compound	space group	system	functional	remark	mean inverse phonon lifetime at 2 THz from the defect mass difference alone [ns⁻¹]	mean inverse phonon lifetime at 3 THz from the defect mass difference alone [ns⁻¹]	mean inverse phonon lifetime at 4 THz from the defect mass difference alone [ns⁻¹]	mean inverse phonon lifetime at 6 THz from the defect mass difference alone [ns⁻¹]	mean inverse phonon lifetime at 8 THz from the defect mass difference alone [ns⁻¹]	mean inverse phonon lifetime at 12 THz from the defect mass difference alone [ns⁻¹]
3C-SiC	F-43m	Te on C's site, charge +1, 1 unpaired electron, no free-carrier scattering, 1e20 defects/cm³	r2SCAN + T-matrix and Boltzmann transport	this method missed its lab check on dopants that give free carriers; leaves out scattering by the defect's spin or reorientation	1.5	13	110	270	79	75